Simulation summary

crystal & case & theory & remark & Zn 2p3/2 relative binding energy (substrate line set to zero) [eV] & Zn 2p3/2 initial-state shift vs. the substrate line [eV] \\
\hline
hydroxylated wz-ZnO(0001) (5.6 μ-OH nm⁻²) & surface Zn atom (bonded to 4 O; 1.4 Å below the adsorbate-free surface's top heavy atom) beside the adsorbed product of the step O-ZnEt* + OH → O-Zn(OH)* + Et (earlier: ZnEt2 binds at O-H and loses Et as C2H6), at a coverage of 0.92/nm² & r²SCAN ΔSCF on r²SCAN+rVV10 geometries & its lab check passed, but had no case like this; the slab has an unscreened polarization field; the slab's own field lowers the top's lines by roughly 0.2 eV against the substrate's; the product may have lower forms & 0.68 & 0.52 \\